DFT results

film of hexagonal Ta3AlC2(0001) on orthorhombic Ru2Si(001) / r2SCAN+rVV10 / ideal work of separation: 5.33 J/m2 / minimum atom–atom distance between film and substrate: 2.49 angstrom / Φ(Ta3AlC2) − Φ(Ru2Si): 0.359 eV
Fm-3m Al(110) on Pmn21 Te2SO7(110), fit 3 / r2SCAN+rVV10 / minimum atom–atom distance between film and substrate: 1.77 angstrom / potential step due to the interface dipole: -1.35 eV
tetragonal Rb2CaH4(001) deposited on orthorhombic Sr3SiO(010) / r2SCAN+rVV10 with HSE06 band edges / ΔEv (Rb2CaH4 relative to Sr3SiO): -3.57 eV / ΔEc (Rb2CaH4 relative to Sr3SiO): 0.177 eV
film of hexagonal AlN(10-10) on orthorhombic ZrO2(100) / r2SCAN+rVV10 / ideal work of separation: 2.31 J/m2 / minimum atom–atom distance between film and substrate: 1.78 angstrom / potential step due to the interface dipole: -0.469 eV
Pnma YScO3(001) on F-43m ZnSe(110) / r2SCAN+rVV10 / ideal work of separation: 1.30 J/m2 / minimum atom–atom distance between film and substrate: 1.95 angstrom / potential step due to the interface dipole: -0.794 eV
cubic Sc3GaN [Pm-3m, No. 221] / r²SCAN / bulk elastic modulus: 119 GPa
Fm-3m TaN(100) on Fm-3m KCl(100), fit 2 / r2SCAN+rVV10 with HSE06 band edges (remark: this method failed a lab check: a barrier's change between two metals on one substrate) / n-type Schottky barrier height: 1.57 eV / p-type Schottky barrier height: 5.02 eV
ScCrC2 [P63/mmc] / r2SCAN+rVV10 / ΔHf: -0.41 eV per atom
cubic PbSe(110) deposited on rhombohedral PrAlO3(10-14) / r2SCAN+rVV10 with HSE06 band edges (remark: 4f levels left out) / ΔEv (PbSe relative to PrAlO3): 2.81 eV / ΔEc (PbSe relative to PrAlO3): -2.32 eV
film of rhombohedral NaYS2(0001) on tetragonal BaHfN2(001), lattice match 2 / r2SCAN+rVV10 / ideal work of separation: 0.754 J/m2 / minimum atom–atom distance between film and substrate: 2.24 angstrom / potential step due to the interface dipole: -0.834 eV
film of cubic ZnS(110) on cubic Cs2TeCl6(110) / r2SCAN+rVV10 / ideal work of separation: 0.319 J/m2 / minimum atom–atom distance between film and substrate: 2.53 angstrom / potential step due to the interface dipole: 1.12 eV
film of tetragonal BiOCl(001) on cubic InAs(100) / r2SCAN+rVV10 / ideal work of separation: 0.222 J/m2 / minimum atom–atom distance between film and substrate: 3.25 angstrom / potential step due to the interface dipole: -0.188 eV
F-43m CdTe(110) on R-3m Ba3As2O8(01-12) / r2SCAN+rVV10 / ideal work of separation: 0.436 J/m2 / minimum atom–atom distance between film and substrate: 2.23 angstrom / potential step due to the interface dipole: 1.07 eV
hexagonal InN(11-20) deposited on tetragonal BaTiO3(110) / r2SCAN+rVV10 with HSE06 band edges / ΔEv (InN relative to BaTiO3): 1.60 eV / ΔEc (InN relative to BaTiO3): -1.00 eV
arsenene monolayer supported on HfTe2 / r2SCAN+rVV10 / unrelaxed work of adhesion: 0.227 J/m2 / interface distance d: 3.59 angstrom / WF of the contact: 4.88 eV / ΔE_vac on adding the sheet: -0.0330 eV
film of monoclinic InNbO4(010) on 4H SiC(11-20) / r2SCAN+rVV10 / ideal work of separation: 3.31 J/m2 / minimum atom–atom distance between film and substrate: 1.67 angstrom / potential step due to the interface dipole: 0.131 eV
film of hexagonal MnTe(10-10) on orthorhombic Cu2MgSiSe4(010) / r2SCAN+rVV10 / ideal work of separation: 0.456 J/m2 / minimum atom–atom distance between film and substrate: 2.66 angstrom / potential step due to the interface dipole: -0.485 eV
cubic Pt(110)/orthorhombic Sb2S3(100) contact / r2SCAN+rVV10 with HSE06 band edges (remark: this method failed a lab check: a barrier's change between two metals on one substrate) / n-type Schottky barrier height: 1.07 eV / p-type Schottky barrier height: 0.719 eV [experiment: Pt on Sb2S3: Schottky barrier for electrons 0.59 eV (n-type, chemically deposited polycrystalline film, measured at 1 MHz)]
vertical PtSe2/WS2 heterostructure of monolayers / r2SCAN+rVV10 with HSE06 band edges (remark: this method failed a lab check: barrier for holes) / ΔEv (WS2 relative to PtSe2): 0.00642 eV
cubic Pd(100)/orthorhombic Sr2Nb2O7(010) contact, lattice match 2 / r2SCAN+rVV10 with HSE06 band edges (remark: this method failed a lab check: a barrier's change between two metals on one substrate) / n-type Schottky barrier height: 0.235 eV / p-type Schottky barrier height: 3.82 eV
Zn0.0625Cd0.9375Se/Hg0.1875Cd0.0625Mg0.75Se on Zn0.125Cd0.875Se(001) / HSE06 + spin-orbit coupling / ΔEc (Hg0.1875Cd0.0625Mg0.75Se relative to Zn0.0625Cd0.9375Se): 0.482 eV / ΔEv (Zn0.0625Cd0.9375Se relative to Hg0.1875Cd0.0625Mg0.75Se): 0.393 eV / theoretical band gap of Zn0.0625Cd0.9375Se: 1.41 eV / theoretical band gap of Hg0.1875Cd0.0625Mg0.75Se: 2.28 eV
AlAs/ZnSe heterojunction on GaAs0.5P0.5(110) / HSE06 + spin-orbit coupling / ΔEv (AlAs relative to ZnSe): 0.544 eV / theoretical band gap of AlAs: 1.70 eV / theoretical band gap of ZnSe: 2.33 eV [experiment: the interface of ZnSe with AlAs: valence band offset 0.4 eV (AlAs's edge is the higher)]
bilayer AgCN2H3 / r2SCAN+rVV10 (remark: this method failed a lab check: normal stiffness) / kn: 99.9 GPa/nm
InxGa1−xN (x = 0.1875)/GaN heterojunction on In0.1875Ga0.8125N(10−10) / HSE06 + spin-orbit coupling / ΔEc (GaN relative to In0.1875Ga0.8125N): 0.385 eV / theoretical band gap of In0.1875Ga0.8125N: 2.40 eV / theoretical band gap of GaN: 2.86 eV